Computed values

PBEsol+DMFT at 600 K run on AlCrNa2O4 (space group P2/m), double counting: following, kelvin: 600 finished: mean persistent Cr moment (DMFT) = 2.9 μB
r2SCAN run on CuInS4Si (space group I-4) finished: formation energy = -0.70 eV/atom
r2SCAN+rVV10 run on FeTaO4 (space group P21/c) finished: average volume per atom = 11.0 Å3/atom
r2SCAN run on AlBaHSi (space group P3m1) finished: high-frequency dielectric constant ε∞ (r2SCAN) = 12.06
r2SCAN+U run on Li2Mn9O16 (space group P-4) finished: max. atomic moment = 3.96 μB, saturation magnetisation μ_0M_s = 0.69 T, min(E_non-FM) − EFM = -9 meV per magnetic atom
r2SCAN+U fit to orders run on Fe2O5Ti (space group P-1), transition: Curie finished: Weiss temperature θ from a fit to spin-configuration energies = -478 K
r2SCAN+rVV10 run on BiCd3I3 (space group R3m) finished: crystal density = 5.66 g/cm³, formation energy with respect to competing phases = 66 meV per atom, atomization energy per atom = 1.95 eV/atom
r2SCAN run on ClNa (space group P6_3/mmc) finished: net magnetization = 0.00 μB per atom
r2SCAN run on CaAgBi (space group P63/mmc) finished: formation energy = -0.61 eV/atom
PBE run on Lu2VW2Si4 (space group P21/c) finished: average volume per atom = 16.1 Å3/atom
r2SCAN run on CuF6Ga (space group P4_2nm) finished: crystal density = 4.53 g/cm³, formation energy with respect to competing phases = 41 meV per atom, atomization energy per atom = 3.74 eV/atom
r2SCANh run on LiMgNaSe2 (space group P3m1) finished: calculated Eg = 3.38 eV
r2SCAN+rVV10 run on PbBiAsTe (space group R3m) finished: net magnetization = 0.00 μB per atom
r2SCAN run on AlCTa2 MAX phase (space group P6_3/mmc) finished: formation energy = -0.59 eV/atom
r2SCAN+U run on Co2O3 (space group Pm) finished: max. atomic moment = 2.69 μB, saturation magnetisation μ_0M_s = 0.00 T, min(E_non-FM) − EFM = -156 meV per magnetic atom
r2SCAN run on (100)-oriented MgRuSi surface (space group Pnma) finished: E_vac − EF = 3.38 eV